DFT results

Compound  Symmetry  System  Functional  Remark  Result
Pd3Au3Ag  P6_3/m  -  DFT (PBEsol)  -  theoretical electronic band gap 0.0 eV
V4Ru3Co  P4/mmm  (110)-oriented surface, 8.4 Å thick layer  DFT (PBEsol)  -  magnetic moment per atom 0.0 μB/atom
Sc3Mn2PdGe3  Amm2  V(Sc) (q = 0) defect (site 1 of 2), 36-site supercell  r2SCAN meta-GGA  not the ground state  density of states within about 0.4 eV of the Fermi energy 0.514 states/eV per atom; near-EF spin polarization -7.93 %; total spin magnetic moment of the cell 29.52 μB; largest single-site spin moment (m_max) 3.798 μB
L12 Pt3Ag  Pm-3m  Li substituting for Pt, 16.7% Li  r2SCAN-L  -  density of states within about 0.4 eV of the Fermi energy 0.638 states/eV per atom
BaNi3Ge2  P63/mmc  -  r2SCAN meta-GGA  -  a 4.030 Å; unit-cell parameter c 15.13 Å
Mo3Co3Al2  R32  (10-10)-oriented surface, 8.0 Å thick layer  r2SCAN meta-GGA  -  workfunction 4.5 eV
Co3Al  I4/mmm  -  r2SCAN meta-GGA  -  bulk modulus B0 183 GPa
Ni5As2  Ibam  (110) surface, 10.3 Å film  DFT (PBEsol)  -  density of states within about 0.2 eV of the Fermi energy 0.717 states/eV per atom
In4GeS3  Pmmn  (100)-oriented surface, 5.5 Å thick layer  r2SCAN+SOC  -  CBM depth below vacuum 4.0 eV
YCuF6  R-3  neutral F vacancy, 32-atom cell  MGGAC  -  total spin magnetic moment of the cell 7 μB; largest single-site spin moment (m_max) 1.263 μB
Pt3Ni  Pmmm  (110)-oriented surface, 4.4 Å thick layer  HSE12  -  density of states within about 0.2 eV of the Fermi energy 0.395 states/eV per atom; largest single-site spin moment (m_max) 1.626 μB
Al2BP2As  P3m1  -  r2SCAN meta-GGA  -  a 3.713 Å; unit-cell parameter c 9.230 Å
Y2SnC  R-3m  (11-20)-oriented surface, 5.4 Å thick layer  r2SCAN+D3(BJ)  -  workfunction 2.7 eV
Ni3In7  Im-3m  V(In) (q = 0) defect (4-fold site), Ni-rich case, periodic cell with 40 atoms  r2SCAN+rVV10  -  ΔEf 1.8 eV
NaGdSe2  R-3m  -  r2SCAN meta-GGA  -  largest single-site spin moment (m_max) 7.020 μB
NaN3  R-3m  O(N) defect (4-fold site), 1 out of 39  r2SCAN meta-GGA  doubtful: the cell's symmetry or starting geometry may have kept it from a lower structure  theoretical largest energy gap near the Fermi level 3.755 eV
Mg2CuAlSe4  I-42m  Fe(Mg) defect, 1 out of 8  r2SCAN meta-GGA  -  total spin magnetic moment of the cell 4 μB; largest single-site spin moment (m_max) 3.419 μB
HfRhGe  P-62m  (10-10) surface, 11.3 Å film  HSE06 hybrid DFT  -  theoretical electronic band gap 0.0 eV
CaPb2O2Cl2  C2/m  -  rVV10  -  Hill-averaged shear modulus GH 14.01 GPa; E_Hill 36.74 GPa; ν (Hill average) 0.311
Ca2AgTeO6  P1  F(O) defect (site 4 of 6), 1 out of 18  r2SCAN meta-GGA  doubtful: it includes the strain energy of another functional's geometry  ΔE_sub -2.0 eV
La2Pd4Ge3As  P4mm  V(Ge) (q = 0) defect (site 3 of 3), 30-site supercell  DFT (PBEsol)  -  density of states within about 0.4 eV of the Fermi energy 0.611 states/eV per atom
NbCo2Al3  P4/mmm  Cd(Al) defect (8-fold site), 1 out of 12  TM  doubtful: it includes the strain energy of another functional's geometry  ΔE_sub 2.4 eV
Fe2Co3  R-3m  (0001) surface, 12.1 Å film  EAM (force field)  -  E_surf 2.3 J/m^2
SrCaAg  C2/m  -  DFT (PBEsol)  -  elastic Debye temperature θD 174.2 K
Ag5Cu2  C2/m  -  r2SCAN meta-GGA  -  ΔHf 0.1 eV atom⁻¹
PuOF  P4/nmm  -  PBEsol+U  -  magnetic moment per atom 1.7 μB/atom
Cd3HgS3Se  Cm  (010) surface, 8.4 Å film  HSEsol  -  theoretical smallest direct gap 2.304 eV
SrCaGa4O8  Imm2  neutral F interstitial, 28-atom cell  HSE06 hybrid DFT  -  largest host-atom relaxation distance 0.750 Å
Zr7TaC4N4  Pm  Mo(Zr) defect (site 3 of 7), 1 out of 21  r2SCAN meta-GGA  -  density of states within about 0.4 eV of the Fermi energy 0.293 states/eV per atom
Sr2NF  Fd-3m  -  HSE06 hybrid DFT  -  ΔHf -1.9 eV atom⁻¹
HfNbTi2O8  Immm  Hf(Ti) (q = 0) defect, pure-element reservoirs, 36-atom supercell  DFT (PBEsol)  -  ΔEf -1.0 eV
Ge3Si  I-42d  neutral Si vacancy, 64-atom cell, Ge-rich  r2SCAN+SOC  doubtful: it includes the strain energy of another functional's geometry  ΔEf 2.8 eV